First-principles data

Calculations on hexagonal MoNi$_3$ [P6$_3$/mmc] with DFT-PBEsol yield a formation energy per atom of -0.06 eV/atom.
With optB86b-vdW, we obtain for tetragonal CaAu$_2$GaGe [I4mm] a formation energy per atom of -0.51 eV/atom.
With optPBE-vdW, we obtain for monoclinic Te$_4$AsP$_3$Se$_2$ [Cm] a formation energy per atom of 0.08 eV/atom.
Calculations on orthorhombic NaSe$_3$ [Imm2] with DFT-PBEsol yield a formation energy per atom of -0.37 eV/atom.
With MS-PBEl, we obtain for orthorhombic Rh$_2$Ni$_3$ [Immm] (remark: doubtful: it includes the strain energy of another functional's geometry) a formation energy per atom of 0.05 eV/atom.
With MACE-MPA-0 (machine-learned potential), we obtain for rhombohedral Rb$_4$LiI$_5$ [R-3m] a formation energy per atom of -1.54 eV/atom.
Calculations on SrGeSeO6 [P312] with DFT (r2SCAN) yield a formation energy per atom of -1.73 eV/atom.
With PET-OMAD-S (machine-learned potential), we obtain for SrCa2As2 [P-3m1] a formation energy per atom of -1.17 eV/atom.
With r²SCAN+rVV10, we obtain for hexagonal BaPd [P6$_3$/mmc] a formation energy per atom of -0.57 eV/atom.
Calculations on rhombohedral Zn$_5$S$_2$SeTe$_2$ [R3m] with PET-OMat-S (machine-learned potential) yield a formation energy per atom of -0.60 eV/atom.
With hybrid DFT (HSE06), we obtain for rhombohedral titanium tin carbide [R3m] a formation energy per atom of -0.81 eV/atom.
Calculations on trigonal CdTiTeO$_6$ [P312] with MS0 yield a formation energy per atom of -1.92 eV/atom.
With r²SCAN+D4, we obtain for hexagonal Li$_2$Ca$_2$SbBi [P-6m2] a formation energy per atom of -1.00 eV/atom.
With MS1, we obtain for TiN2O6F2 [P-3] (remark: doubtful: it includes the strain energy of another functional's geometry) a formation energy per atom of -0.76 eV/atom.
Calculations on PtNiGe2Si2 [R-3m] with DFT (LDA) (remark: doubtful: it includes the strain energy of another functional's geometry) yield a formation energy per atom of -0.35 eV/atom.
Calculations on orthorhombic Ca$_5$Se$_4$Te [Immm] with hybrid DFT (HSE06) yield a formation energy per atom of -2.12 eV/atom.